Calculated properties

L21 AlVNi2 by DFT (r2SCAN) → formation energy -0.4 eV/atom
Cr2SiBi (P-6m2) by r2SCAN+rVV10 → calculated band gap 0.0 eV
AlTa3N6 (Ibca) by DFT (r2SCAN) → formation energy -1.2 eV/atom
BaMgSbBr (P4/nmm) by DFT (r2SCAN) → density 4.63 g/cm³, energy above competing phases 66 meV/atom, cohesive energy 3.40 eV/atom
Zr4HfC4 (C2/m) by DFT (r2SCAN) → density 7.55 g/cm³, energy above competing phases 6 meV/atom, cohesive energy 7.59 eV/atom, states at Fermi level 0.25 per eV per atom
CoPd3Se4 (P42/m) by DFT (r2SCAN) → bulk modulus 99 GPa
Sn2Si (P6_3/mcm) by DFT (r2SCAN) → volume 29 Å³/atom
InMg2CuSe4 (Cm) by r2SCAN+rVV10 → density 4.48 g/cm³, energy above competing phases 45 meV/atom, cohesive energy 3.61 eV/atom
Hf2AlO3 (Pmmn) by DFT (r2SCAN) → calculated band gap 0.0 eV
BaSrLaMnSiHF4 (R3m) by DFT (r2SCAN) → net magnetic moment 0.0 μB/atom
Sr5O4 (P-3m1) by DFT (r2SCAN) → density 4.56 g/cm³, energy above competing phases 42 meV/atom, cohesive energy 4.86 eV/atom, states at Fermi level 0.11 per eV per atom
VGe (Pm-3m) by DFT (r2SCAN) → largest atomic moment 2.27 μB, magnetisation 0.00 T, size of the spin polarisation at Fermi level 0.00 %, lead of parallel spins over the best other order -255 meV per magnetic atom
PtTa4C3 (P6_3/mmc) by DFT (PBEsol) → formation energy -0.7 eV/atom
Li5N (Pmmm) by DFT (r2SCAN) → volume 14 Å³/atom
tetragonal FeMnAs (P4/nmm) by DFT (r2SCAN) (remark: the magnetic order is undecided) → largest atomic moment 3.85 μB, magnetisation 0.74 T, size of the spin polarisation at Fermi level 54 %, lead of parallel spins over the best other order -117 meV per magnetic atom; vs expt.: ordered moment = 3.6 μB (Cu2Sb type, for Mn, M(II) site, mainly Mn)
GaCo2BiO5 (P2_1/c) by r2SCAN+U+rVV10 → formation energy -1.5 eV/atom